RbHClF (space group #8); r2SCAN; highest piezoelectric coupling k² for thickness-longitudinal vibration: 4.4 %; maximum longitudinal piezoelectric stress coefficient: 0.21 C/m2; maximum effective transverse piezoelectric coefficient e31,f: 0.20 C/m2; maximum piezoelectric energy-harvesting FOM (e31,f)²/(ε_0ε_r): 1.1 GPa; hydrostatic charge constant (d_h): 4.6 pC/N
AgScS2 (silver scandium sulfide) (space group #62); r2SCAN with independent particles and HSE06's gap, where absorption reaches 1 per μm (remark: by direct transitions alone, 0.33 eV above the indirect gap); photon energy at which the absorption coefficient reaches 1 μm⁻¹: 2.69 eV
GaInTeO6 (space group #149); HSE06; magnetic moment: 0.0 μB/atom
Ti3SnC (space group Pm-3m); PBEsol; calculated electronic band gap: 0.0 eV